{"formula": "O vacancy next to 2 N incorporated in place of 2 O near the interface of an amorphous SiO2 film on amorphous InGaZnO4 in model 2", "case": "2.3 Å deep in a-InGaZnO4, measured from interface 1", "xc": "HSE06 hybrid DFT", "remark": "one site in one model; the glass itself may hold the carrier; a nearby site is lower; a lower state of another sort isn't counted; the defect moves or rebonds away from this site; includes a wider rearrangement of the stack; an unsure charge correction; its depth differs with its charge; this method missed its lab check", "transition level above valence band of amorphous InGaZnO4 (+4/0) [eV]": 2.21}
{"formula": "interstitial O near the a-Al2O3/a-InGaZnO4 interface", "case": "within amorphous InGaZnO4, 2.3 Å off interface 1, attached to 2 O in charge state q = +2, to 2 Ga and 1 Zn in charge state q = -2", "xc": "TASK", "remark": "one site in one model; one charge is only metastable; the glass itself may hold the carrier; the defect moves or rebonds away from this site; the same calculation in HSE06 missed its lab check", "transition level above valence band of amorphous InGaZnO4 (+1/0) [eV]": -0.23}